Computed values

1. Sc4InN5 (space group No. 71): GGA-PBEsol lattice constant a 3.198 angstrom, unit cell dimension b 4.511 angstrom, lattice parameter c 15.91 angstrom, density ρ 5.276 g/cm3, average nearest-neighbor distance ⟨dNN⟩ 2.223 angstrom
2. BaPbSn2O6 (space group No. 123), pressure: 5 GPa: GGA-PBEsol lattice constant a 4.066 angstrom, lattice parameter c 8.123 angstrom, density ρ 8.382 g/cm3, average nearest-neighbor distance ⟨dNN⟩ 2.195 angstrom
3. omega-phase titanium: GGA-PBE lattice constant a 4.580 angstrom, lattice parameter c 2.832 angstrom, density ρ 4.636 g/cm3, average nearest-neighbor distance ⟨dNN⟩ 2.707 angstrom; vs expt.: a = 4.625, c = 2.813 Å (ω, hexagonal, 298 K); Ti (α, hexagonal, P63/mmc): density = 4.5 g/cm³
4. MgSn2O3 (space group P4mm): rev-vdW-DF2 lattice constant a 3.870 angstrom, lattice parameter c 14.40 angstrom, density ρ 4.769 g/cm3, average nearest-neighbor distance ⟨dNN⟩ 2.116 angstrom
5. HfZr2CN2 (space group C2/m), -0.5% biaxial strain in the (001) plane: GGA-PBEsol lattice constant a 16.71 angstrom, unit cell dimension b 3.220 angstrom, lattice parameter c 5.622 angstrom, density ρ 9.332 g/cm3, average nearest-neighbor distance ⟨dNN⟩ 2.261 angstrom, shortest bond length from Hf to its first coordination sphere 2.243 angstrom
6. LuPtCu4 (space group F-43m): LDA lattice constant a 6.817 angstrom, density ρ 13.09 g/cm3, average nearest-neighbor distance ⟨dNN⟩ 2.541 angstrom
7. Hf3Zr2C2N3 (space group No. 160), under biaxial strain of -1.6% in the (0001) plane: GGA-PBE lattice constant a 3.208 angstrom, lattice parameter c 40.30 angstrom, density ρ 10.87 g/cm3, average nearest-neighbor distance ⟨dNN⟩ 2.266 angstrom, shortest bond length from N to its first coordination sphere 2.234 angstrom, distance from N to its farthest first-shell neighbor 2.356 angstrom
8. IrAl5Cu (space group No. 187): GGA-PBE lattice constant a 2.877 angstrom, lattice parameter c 29.77 angstrom, density ρ 6.079 g/cm3, average nearest-neighbor distance ⟨dNN⟩ 2.647 angstrom, shortest bond length from Al to its first coordination sphere 2.590 angstrom, distance from Al to its farthest first-shell neighbor 2.877 angstrom
9. zirconium silicon telluride, free-standing 2D crystal: r²SCAN lattice constant a 3.680 angstrom, average nearest-neighbor distance ⟨dNN⟩ 2.789 angstrom, z_max − z_min of the atomic positions 7.037 angstrom
10. InGaPAs (space group No. 25): GGA-PBEsol lattice constant a 4.051 angstrom, unit cell dimension b 4.078 angstrom, lattice parameter c 5.802 angstrom, density ρ 5.032 g/cm3, average nearest-neighbor distance ⟨dNN⟩ 2.450 angstrom
11. Eu2GaAl3 (space group R-3m), -1.5% biaxial strain in the (0001) plane: GGA-PBEsol lattice constant a 5.491 angstrom, lattice parameter c 13.90 angstrom, density ρ 6.240 g/cm3, average nearest-neighbor distance ⟨dNN⟩ 2.913 angstrom, shortest bond length from Eu to its first coordination sphere 3.219 angstrom, distance from Eu to its farthest first-shell neighbor 3.522 angstrom
12. Sn2GeSi3N8 (space group No. 5), under biaxial strain of -1.6% in the (001) plane: GGA-PBE lattice constant a 9.566 angstrom, unit cell dimension b 6.813 angstrom, lattice parameter c 6.810 angstrom, density ρ 5.217 g/cm3, average nearest-neighbor distance ⟨dNN⟩ 1.793 angstrom, shortest bond length from N to its first coordination sphere 1.737 angstrom